Calculated properties

We ran r2SCAN+rVV10 on a single Zr atom adsorbed on Mg(0001) and found that its nearest Mg neighbor distance at the minimum-energy binding site is 2.69 Å, its perpendicular height over the clean surface's highest atom, in the most favorable site is 1.87 Å and its adatom local spin magnetic moment, magnitude, by Hirshfeld analysis at the energetically most favorable site is 2.24 μ_B.
When vacancy-mediated Bi diffusion in ZrB2 (P6/mmm, no. 191) (Zr-site substitutional–vacancy pair, vacancy also on the Zr site) is calculated with optB86b-vdW on r2SCAN geometries (remark: the same calculation in r2SCAN missed its lab check; may not be converged with the cell's size; an upper bound), the activation energy for diffusion with a frozen-in vacancy concentration is 4.84 eV.
We ran HISS on a Si dangling bond (backed by three Si, a centre of the Pb family) near the interface of Si(001)/SiO2 interface (0.9 Å into the Si from interface 1, total charge 0, reaction: Si-F + H2O → Si-OH + HF) (remark: one path at one site in one model; the reactants have a lower arrangement; not checked against measurements) and found that its reactant-state energy measured from the neutral passivated site and a gas-phase H2O molecule at infinite separation is 0.40 eV.
When a neutral Te atom on Si's site in hydrogen-covered silicon (001)-2×1 surface with its in-plane lattice parameter changed by +1.5% (2.44 nm² surface cell) is calculated with HSE06-D3(BJ)//r2SCAN+rVV10 (remark: r2SCAN+rVV10 missed its lab check; its electronic state is in doubt), the E_seg (layer 9 → layer 1), with that site's H released as ½ H2(g), negative if favorable is -1.54 eV.
When the surface reaction CH3OH_ads → CH3O_ads + H_ads on Mo(110) with 2.9 × 10¹⁴ cm⁻² of preadsorbed (CH3)3CN (surface cell area 1.75 nm²) is calculated with optB88-vdW//rev-vdW-DF2 (remark: the same calculation in rev-vdW-DF2 missed its lab check on clean surfaces' barriers; any barrier to entering the layer is left out), the TS energy vs. gas-phase reactant is -0.31 eV.
We ran RPBE + transition-state theory with a kT/h prefactor on a regular Hf–O bond near the interface of orthorhombic-phase Hf0.5Zr0.5O2(100) on amorphous Al2O3 (0.0 Å into the amorphous Al2O3 from interface 1, total charge 0, reaction: among the atoms of Hf-O + H2, a step that breaks Hf-O and H-H and forms Zr-H, Al-H and O-H) (remark: one path at one site in one model; a more direct path may be much lower; more than one step, with one saddle converged; not checked against measurements) and found that its log10 of the ZPE-corrected forward rate constant in s⁻¹ at 125 °C is -13.2, its log10 of the ZPE-corrected forward rate constant in s⁻¹ at 400 °C is -2.3, its common logarithm of the zero-point-corrected back-reaction rate in s⁻¹ at 125 °C is -2.1 and its common logarithm of the zero-point-corrected back-reaction rate in s⁻¹ at 400 °C is 4.3.
We ran HSE06 ΔSCF on a Si atom (bonded to 3 N at 1.72 to 1.86 Å and 1 Si at 2.46 Å; 3.5 Å from the defect's centre; 0.3 Å into the amorphous Si3N4 from the interface) at interstitial H (charge +1; 0.4 Å into the Si from the interface) in a stack of Si3N4 on (001) silicon (remark: atoms' shifts narrowly missed their lab check; one small model of the interface; the frozen core made Si's shifts 12% too large in test molecules) and found that its change in the same atom's Si 2p binding energy on introducing the defect is 0.36 eV.
We ran LAK on r2SCAN geometries on an H that isn't a hydroxyl's at an O vacancy holding one H (charge 0; with one electron trapped on metals) in amorphous 1:1:2 indium-gallium-zinc oxide (remark: not checked against measurements; a learned potential made the glass; such forms are almost never the stable ones; some sites may ionize in a larger cell; some sites have a separate and much higher structure than the next lower charge's) and found that its ¹H A_iso, averaged over the 4 sites where it is bonded to 2 Zn is 23 MHz.
We ran PBEsol on HSE06 geometries on Ga on Hf's site next to Ti on Hf's site in HfZrO4 (Pc) (polar orthorhombic phase, Hf and Zr in alternate (001) planes, charge 0, spin 1/2, about C1 symmetry, nucleus: Ti with 7 O at 1.85 to 2.38 Å, part of the defect, 1.85 Å from the atom with the most spin) (remark: transition-metal guests' couplings missed their lab check; a lower, rearranged state exists; the orbital term is left out, and may be large) and found that its axial component of the ⁴⁷Ti hyperfine tensor, (A∥ − a_iso)/2 is 0.01 MHz.
When a substitutional Be impurity at the In site (Be_In) in bixbyite In2O3 (charge +1, spin 1, on the In site with 6 O at a mean 2.19 Å, about C1 symmetry, nucleus: O with 3 In at 2.14 to 2.27 Å, with the most spin, mean of 2 alike) is calculated with DD-PBE0 on HSE06 geometries (remark: a lower, rearranged state exists), the ¹⁷O isotropic hyperfine coupling constant is -24.4 MHz, the anisotropic ¹⁷O hyperfine coupling constant b (A∥ = a + 2b) is -63.3 MHz, the ¹⁷O NQCC is -12.9 MHz and the N↑ − N↓ in the atom's Voronoi cell is 0.854 electrons.
When an isolated slab with 4 metal-atom layers built from bulk ferroelectric Pca21 HfO2 in the (011) orientation (polarization along c, 1 F⁻ adsorbed on the positive surface and 1 O replaced by F on the negative surface per 37 Å² cell) is calculated with PBEsol on r2SCAN+rVV10 geometries (remark: not checked against measurements; the bare film is only metastable), the ΔE_rxn per surface charge pair for bare slab + HF → modified slab + H2O is -4.109 eV.
We ran r2SCAN+rVV10 on a 5-layer stack of InSe in AbbA BccB CaaC BccB CaaC stacking (stacking listed bottom to top, anions in uppercase) (remark: not checked against measurements) and found that its valence-band maximum (VBM) aligned to the vacuum above the slab (at a fraction 0.09 of the Γ→M line) is -5.675 eV, its fraction of the VBM state localized on layer 1 from the bottom is 10 %, its fraction of the VBM state localized on layer 2 from the bottom is 24 %, its fraction of the VBM state localized on layer 3 from the bottom is 31 %, its fraction of the VBM state localized on layer 4 from the bottom is 25 % and its fraction of the VBM state localized on layer 5 from the bottom is 10 %.
We ran RPBE on a single W adatom on Al(111) with Ta in a quarter of its top layer (remark: not checked against measurements; the adatom is metastable, as it's lower once it enters or rearranges the surface; the added element's arrangement is assumed) and found that its ΔE_hop, easy direction is 0.943 eV and its adatom–surface atom exchange barrier, Eex is 1.067 eV.
When V_O–F complex near the a-HfO2/a-SiO2 interface, model 2 (1.0 angstroms inside the HfO2 (amorphous) from interface 1) is calculated with DFT (r2SCAN) (remark: one site in one model; not checked against measurements), the F binding energy relative to interstitial F 6.0 Å into a-HfO2, positive if bound, EF at the CBM of a-HfO2 is -0.61 eV.
When the reaction SnH3* + H* → SnH2* + H2(g) (elimination from an adsorbed fragment; the group's H leaves with the other site's H) at two bonded surface atoms (Si-SnH3 and Si-H) on Si(110) with all other surface sites terminated by H (1.25 nm² supercell) is calculated with HSE06-D3(BJ)//r2SCAN+rVV10 with a CCSD(T) cluster correction (remark: not checked against measurements; the path ends above the lowest product, and the step's own rise may be far lower; the path's product lies well above the lowest), the overall activation energy (maximum energy increase from any state to any later state, including desorption) is 2.21 eV.
When an O atom (bonded to 1 In and 3 Zn; 3.42 Å from the defect) at interstitial H (charge +1; as a hydroxyl; nearest metals In at 2.4 Å, Zn at 2.4 Å, In at 2.7 Å, Zn at 2.7 Å and In at 2.7 Å) in amorphous ternary oxide containing indium and zinc in a mole ratio of 1 to 1 is calculated with DFT (r2SCAN) (remark: such values missed their lab check; a learned potential made the glass; the sign means little, as η is near 1), the nuclear quadrupole coupling constant C_Q of ¹⁷O is 2.51 MHz and the asymmetry ηQ of the quadrupole coupling tensor is 0.99.
We ran PBEsol ΔSCF on r2SCAN+rVV10 geometries on an N atom (in C11H25HfN3; bonded to H, 2 C and Hf; donating an H bond to O; N-C 1.47 to 1.48 Å, N-Hf 2.39 Å) of reacted HfCp(NMe2)3 (turned into C11H25HfN3 (with H2 from the slab, on O)) on α-quartz SiO2(0001) with 9.7 geminal silanols per nm² (coverage 0.70 per nm²) (remark: not checked against measurements; other products may be lower) and found that its core-level N 1s binding-energy shift relative to N bonded to 2 C and Hf in gaseous HfCp(NMe2)3, a mean over 3 such atoms is 3.06 eV.
We ran rev-vdW-DF2//r2SCAN+rVV10 on the etch step SF4(g) → F (on 1 Ni) + SF3 (on 2 Ni and 1 O), with the surface's Ni-O parted (SF4 breaking its S-F bond) on bare NiO(100) (1.38 nm² cell) (remark: not checked against measurements; no Hubbard U) and found that its reaction energy with the separated reactants as the zero of energy is -0.69 eV.
When the reaction chd* → cyclo[CH2CHCHCHCHCH]* + H* on Rh(111) precovered with 7.9 CO per nm² (1.01 nm² cell, chd: 1,3-cyclohexadiene) is calculated with RPBE//rev-vdW-DF2 (remark: any barrier to entering the layer is left out), the TS energy vs. gas-phase reactant is 1.31 eV.
We ran HISS on indium on the hafnium site near the interface of a-HfO2 on a-In2O3 (2.2 Å from interface 1 in a-HfO2, coordinated by 6 O) (remark: one site in one model; a metastable level in HSE06; involves a charge at which the stack's own anions bond to each other; the same calculation in HSE06 missed its lab check) and found that its +1/0 CTL referenced to the VBM of amorphous In2O3 is 2.54 eV.
When the reaction Ni(EtCp)2* → Ni(cyclo[C(CHCH3)CHCHCHCH])(EtCp)* + H* on Al/Ni-terminated NiAl(110) precovered with 1.8 CH3CH(CH2)CH3 per nm² (surface cell area 1.64 nm²) is calculated with harmonic transition-state theory on RPBE//rev-vdW-DF2 (remark: any barrier to entering the layer is left out; may be too fast, as any rise to the separated fragments isn't counted), the base-10 logarithm of the reaction probability per incident gas molecule at 300 °C, if not blocked by the layer is -16.1.
When the vacancy–Ca complex (V_N–Ca_Al) in AlN (charge +2, atom: Ca with 4 N at 2.21 to 2.86 Å, part of the defect) is calculated with PBEsol ΔSCF on r2SCAN geometries (remark: such values missed their lab check, which had only other elements), the Ca 2p BE shift referenced to the calcium-on-aluminum defect with charge -1 is 2.70 eV.
We ran rev-vdW-DF2 on CH3CCHCCH3(a) → CH3CCHCCH2(a) + H(a) on CoSi2(110)-Co/Si (remark: this method missed its lab check) and found that its activation energy (Ea) relative to the adsorbed reactant state is 1.06 eV.
We ran DD-RSH-CAM on a substitutional Sn impurity at the Nb site (Sn_Nb) in ferroelectric LiNbO3 (remark: the carriers may be the host's own; a charge may not be stable; this method missed its lab check) and found that its (3+/2+) defect level above the top of the valence band is 1.80 eV and its (3+/2+) defect level below the bottom of the conduction band is 4.39 eV.
When the gas-phase reaction Sc(SiH3)Cl2 → ScCl2 + SiH3 is calculated with a collision-limit estimate on r2SCAN-D4//PBE0-D3(BJ) (remark: not checked against measurements), the upper bound on log10(k∞/s⁻¹) at 300 °C is -2.3 and the upper bound on log10(k∞/s⁻¹) at 400 °C is 0.6.
When a substitutional Sr impurity at the Al site (Sr_Al) in YAG (Y3Al5O12) (Ia-3d, no. 230) (16a site, 6-fold coordinated by O, average neighbour distance 1.92 Å, at the chemical potentials giving the lowest formation energy, μ_Sr = -5.14 eV and μ_Al = -6.85 eV referenced to the elements) is calculated with r2SCAN with HSE06 band edges + a polaron self-interaction correction (remark: not converged with the cell's size; not checked against measurements), the defect formation energy ΔHD,q (q = 0, EF = EV) is 4.03 eV.
When the S interstitial (S_i) in WN (Pm-3m, no. 221) (minimum-energy configuration, S_N plus kicked-out N, S coordination 4 W + 8 N, off-lattice host N, S2(g) as the S reservoir) is calculated with PBEsol on rescaled r2SCAN geometries (remark: not checked against measurements; the lowest interstitial has a host atom off its site, which may take a high barrier to reach; in the undisturbed crystal it would dissolve less, bind to vacancies more strongly and perhaps move faster), the heat of solution without zero-point correction is 2.02 eV and the E_sol incl. r2SCAN ZPE is 2.08 eV.
When AsH3 on Ge(100)-(2×1) where every dimer carries one OH on one atom and one H on the other, the OH always on the same side of the row (molecular adsorption, coverage 0.78 nm⁻²) is calculated with r2SCAN+rVV10, the net charge of the adsorbed species by Bader partitioning is 0.02 e and the adsorbate-induced shift of the vacuum level is -0.01 eV.
When a substitutional Sc impurity at the Ga site (Sc_Ga) in GaP is calculated with hybrid DFT (HSE06), the only stable charge state q is 0.00 e.
When a gain peak (mostly the antisymmetric deformation of CH3 bonded to Si) in the infrared difference spectrum (after less before, reacting groups only, field normal to the surface, 20 cm-1 line width) of the step O-H* + SiMe3(NMe2) → O-SiMe3* + HNMe2 on β-Si3N4(0001) with surface densities of 6.0 nm⁻² for OH and 6.0 nm⁻² for NH (cell area 1.5 nm²) is calculated with r2SCAN+rVV10 (remark: not checked against measurements; the product may have lower forms), the gain in integrated IR intensity per cell, taken as that of one line of matching height is 12 km/mol.
When a substitutional La impurity at the In site (La_In) in ZnInGaO4 (R3m, no. 160) (ordered cell, neutral defect density 1e20 cm⁻³) is calculated with r2SCAN + T-matrix and Boltzmann transport (remark: this method missed its lab check; the real, disordered material conducts heat much less well), the average inverse phonon lifetime due to defects at 1.5 THz is 21 ns⁻¹ and the average inverse phonon lifetime due to defects at 2 THz is 6.8 ns⁻¹.
We ran PW6B95-D3(BJ) on a saddle from the learned potential OrbMol-v2 on the exchange reaction TaH2(CH3O)3(g) + SiH4(g) → TaH3(CH3O)2(g) + SiH3OCH3(g) (remark: not checked against measurements; DFT didn't confirm this saddle) and found that its electronic energy of the singlet transition state relative to the separated reactants is 2.4 kJ/mol.